DFT results

* HfO$_2$ (hafnia) in Pca2$_1$, migration of the W$_{\mathrm{Hf}}$–V$_{\mathrm{Hf}}$ pair, polar orthorhombic, charge state -2: r2SCAN migration energy (E$_m$) parallel to [1 0 0] 2.92 eV, highest transition state energy for dopant hopping 2.68 eV, upper-bound migration energy E$_m$ parallel to the (0 1 0) plane 3.21 eV, activation barrier for 3D migration (upper bound) 4.33 eV